Simulation summary

Calculations on perovskite-phase SrZrO3 with 1 indium and 1 niobium co-substituted for zirconium in every 8 formula units (most stable configuration found, fully relaxed (zero stress), space group P-1, a ≤ b ≤ c in pseudocubic setting, single domain, clamped, 0 K) with r2SCAN+rVV10 with PBEsol's Born charges and ε∞ (remark: this method missed its lab check) yield a mean static relative permittivity of 39.6, a static dielectric constant along a of 43.7, a static ε_r along b of 43.5 and a static dielectric tensor component ε_cc of 31.8.